First-principles data

cubic diamond (carbon), palladium on a lattice site (PdC), q = +1, S = 1/2, n_def = 1 × 10²⁰ cm⁻³, no scattering by free electrons or holes by HSE06 (partly with r2SCAN force constants) + T-matrix and Boltzmann transport (remark: the same calculation in r2SCAN missed its lab check on dopants that give free carriers; leaves out scattering by the defect's spin or reorientation; rough, as its spin state depends on the k-points) → mean phonon-defect scattering rate from the force-constant change alone (4 THz) 3.5 ns⁻¹, mean phonon-defect scattering rate from the force-constant change alone (6 THz) 37 ns⁻¹, mean phonon-defect scattering rate from the force-constant change alone (8 THz) 420 ns⁻¹, mean phonon-defect scattering rate from the force-constant change alone (12 THz) 170 ns⁻¹, mean phonon-defect scattering rate from the force-constant change alone (16 THz) 130 ns⁻¹, mean phonon-defect scattering rate from the force-constant change alone (24 THz) 110 ns⁻¹
amorphous In₂O₃ (a-In₂O₃), O atom (bonded to 3 In; to 4 In without the defect; 1.98 Å from the defect) at an O vacancy (charge 0; the missing O was bonded to 4 In; nearest metals In at 1.8 Å, In at 2.2 Å, In at 2.9 Å, In at 3.0 Å and In at 3.1 Å) by LAK on r2SCAN geometries (remark: such values missed their lab check; a learned potential made the glass; it may ionize in a larger cell; includes a lasting rearrangement of the glass) → quadrupole coupling C_Q of ¹⁷O -3.34 MHz
Mg_Al complexed with Hf_Al at the (213̄0) wall between 180° domains in wurtzite-structured AlN, IDB* inversion domain boundary, kinks every 2½ unit cells, wall step by motion of these kinks, defect charge 0, positions (0.333, 0.667, 0) and (-0.333, 0.333, -0.5) in units of the nonpolar parent's lattice vectors, 1 defect per 82 Å² of wall by PBEsol on r2SCAN+rVV10 geometries (remark: not checked against measurements) → highest overall climb for the wall to pass the defect (easier direction) 1.031 eV, highest overall climb for the wall to pass the defect (harder direction) 1.162 eV, barrier for the same area of wall without the defect 0.940 eV
interstitial F in a-InGaZnO₄ cooled at a rate of 3 K ps⁻¹, site of a twofold-coordinated fluoride anion at charge -1, F–Ga and F–In distances of 1.94 and 2.17 Å respectively, Fermi energy at the conduction band edge, with respect to ½F₂ by HSE06 (remark: a learned potential made the glass; not checked against measurements; one site in one model; includes a lasting rearrangement of the glass) → formation energy (charge -1) -3.08 eV